formula; system; theory; remark; result
reaction Ti(N(CH3)2)3(Cp)* → Ti(N(CH3)2)2(Cp)* + N(CH3)2* on Si/Ti-terminated C54-TiSi2(131) (axes a < b < c); -; RPBE//rev-vdW-DF2; "this method puts whole depositions too far uphill; an adsorbate's ring lies on the surface, and has nearly left its metal"; Δ_rE for separately adsorbed species -2.00 eV
dissociation of HCHO* into HCO* and H* on N-terminated ε-TaN(10-11); -; r²SCAN+rVV10//rev-vdW-DF2; not checked against measurements; Δ_rE for separately adsorbed species -0.78 eV
reaction Co(acac)3* → Co(acac)2* + acac* on Si-terminated CoSi2(111) precovered with 4.0 Si per nm²; 1.49 nm² cell, acac: acetylacetonate; optB88-vdW//rev-vdW-DF2; "this method puts whole depositions too far uphill; the surface itself rearranges"; Δ_rE for separately adsorbed species -1.35 eV
Si2H6* → SiH3SiH2* + H* on a RuSi(110) slab (CsCl type, Ru/Si-terminated) with a preadsorbed Si coverage of 14.4 nm⁻²; 0.97 nm² cell; r²SCAN+rVV10//rev-vdW-DF2; "not checked against measurements; the surface itself rearranges"; Δ_rE for separately adsorbed species -0.41 eV
CH3CH2OH* → CH3CHOH* + H* on Rh(111) precovered with 9.9 F/nm²; 1.01 nm² cell; optB88-vdW//rev-vdW-DF2; "not checked against measurements; includes a transfer of charge that depends on the cell, and is probably overstated"; Δ_rE for separately adsorbed species -0.25 eV
CH3* → CH2* + H* on the Al-terminated NiAl(100) surface; -; rev-vdW-DF2; not checked against measurements; Δ_rE for separately adsorbed species -0.20 eV
borophosphosilicate glass (Si28B6P4O75, B:P:Si = 3:2:14); reaction P-O + HBr → P-Br + H-O of one molecule with one P-O bond, at one 1.58 Å bond picked for a low transition state and for a low product, with the attacked P bonded to 4 O, and the leaving O to 1 P and 1 Si at an angle of 137° to the bond; rev-vdW-DF2 on r²SCAN+rVV10 geometries; "the same calculation in r2SCAN+rVV10 missed its lab check on reaction energies; the glass is a bond-switching model"; ΔE_r with respect to the isolated gas molecule and the empty glass host (exothermic if < 0) 0.00 eV
Nb2O5 with an amorphous structure; reaction Nb-O + HBr → Nb-Br + H-O of one molecule with one Nb-O bond, at one 1.94 Å bond picked as typical, with the attacked Nb bonded to 7 O, and the leaving O to 2 Nb at an angle of 166° to the bond; r²SCAN+rVV10; "this method missed its lab check on reaction energies; a learned potential made the glass; other bonds change too; the search is unsure in glasses with a metal; the attacked bond doesn't fully break"; ΔE_r with respect to the isolated gas molecule and the empty glass host (exothermic if < 0) 0.12 eV